DFT results

amorphous InGaZnO4, O atom (neighbours Ga at 1.83 Å (which has 4 O), Zn at 1.95 Å (4 O), In at 2.06 Å (5 O); 2.53 Å from the defect) at an O vacancy (charge 0; the missing O was bonded to 1 In and 2 Zn; nearest metals Zn at 1.9 Å, In at 1.9 Å, Zn at 2.3 Å, Ga at 2.8 Å and Ga at 3.0 Å)
functional: r2SCAN
remark: such values missed their lab check; a learned potential made the glass
NQCC C_Q for ¹⁷O: 5.65 MHz
asymmetry parameter of the nuclear quadrupole interaction: 0.39

amorphous Ga-Zn-O with Ga:Zn = 5:1, O atom (bonded to 3 Ga; 3.27 Å from the defect) at an O vacancy (charge 0; the missing O was bonded to 3 Ga; nearest metals Ga at 1.6 Å, Ga at 1.6 Å, Ga at 2.3 Å, Ga at 3.3 Å and Ga at 3.7 Å)
functional: LAK on r2SCAN geometries
remark: such values missed their lab check; a learned potential made the glass
NQCC C_Q for ¹⁷O: 5.75 MHz

amorphous In-Ga-Zn oxide (In:Ga:Zn = 5:1:6), O atom (bonded to 3 In and 1 Ga at 1.86 to 2.35 Å), defect-free, quenched sample 2
functional: r2SCAN with semicore states
remark: such values missed their lab check; a learned potential made the glass
NQCC C_Q for ¹⁷O: 3.22 MHz

amorphous InGaZnO_x (In/Ga/Zn molar ratio 5/1/3), O atom (bonded to 4 In; to 3 In without the defect; 3.96 Å from the defect) at an O vacancy (charge +2; the missing O was bonded to 2 In and 1 Zn; nearest metals Zn at 2.2 Å, In at 2.3 Å, In at 2.7 Å, Zn at 3.2 Å and In at 3.3 Å)
functional: LAK on r2SCAN geometries
remark: such values missed their lab check; a learned potential made the glass
NQCC C_Q for ¹⁷O: 1.74 MHz

amorphous Ga-Zn-O with Ga:Zn = 1:5, O atom (bonded to 4 Zn; 3.55 Å from the defect) at interstitial H (charge -1; as a hydroxyl; nearest metals Zn at 2.5 Å, Zn at 2.6 Å, Zn at 2.7 Å, Zn at 3.0 Å and Zn at 3.0 Å)
functional: r2SCAN
remark: such values missed their lab check; a learned potential made the glass; it may ionize in a larger cell; metals trap two of the electrons, and in HSE06 such forms are almost never as stable as charge +1
NQCC C_Q for ¹⁷O: 2.77 MHz
asymmetry parameter of the nuclear quadrupole interaction: 0.21

amorphous InGaZnO_x (In/Ga/Zn molar ratio 1/4/1), O atom (bonded to 4 Ga; 2.78 Å from the defect) at an O vacancy (charge 0; the missing O was bonded to 3 Ga; nearest metals Ga at 1.6 Å, Ga at 1.7 Å, Ga at 2.4 Å, Ga at 2.8 Å and Ga at 3.2 Å)
functional: LAK on r2SCAN geometries
remark: such values missed their lab check; a learned potential made the glass
NQCC C_Q for ¹⁷O: -2.45 MHz

amorphous In-Zn-O with In:Zn = 5:1, O atom (bonded to 3 In and 1 Zn; 3.20 Å from the defect) at an O vacancy holding one H (charge +1; as H on metal; the missing O was bonded to 4 In; nearest metals In at 2.0 Å, In at 2.2 Å, In at 2.8 Å, In at 3.0 Å and In at 3.6 Å)
functional: HSE06 on r2SCAN geometries
remark: such values missed their lab check; a learned potential made the glass; the sign means little, as η is near 1
NQCC C_Q for ¹⁷O: -2.88 MHz

amorphous InGaZnO_x (In/Ga/Zn molar ratio 1/3/6), O atom (bonded to 1 In, 1 Ga and 1 Zn at 1.83 to 2.12 Å), quenched structure 2, no defects
functional: LAK on r2SCAN geometries
remark: such values missed their lab check; a learned potential made the glass
NQCC C_Q for ¹⁷O: 3.74 MHz